Simulation summary

Q: What does ωB97M-V/C-PCM//B3LYP-D4 give for the aqueous cleavage of the Ge-N bond of Ge(OH)3-NHGeH3 (a cluster model of germanium oxynitride) by HF2⁻ (3 further explicit waters, etchant at 1 mol/L, associative path) (remark: this method missed its lab check; the change with temperature is unreliable)?
A: The log10 k (Eyring, per bond, k in s⁻¹, 80 °C, 1 M etchant) is 6.0.

Task: estimate the PBE0-D3(BJ)/SMD//B3LYP-D4 result for the aqueous oxidation of the Si-Si bond of SiH(SiH3)2-SiH3 (a cluster model of silicon) by ClO⁻ (3 further explicit waters, etchant at 1 mol/L, one-step oxidation) (remark: this method missed its lab check; the change with temperature is unreliable).
Answer: log10 k (Eyring, per bond, k in s⁻¹, 80 °C, 1 M etchant) 3.7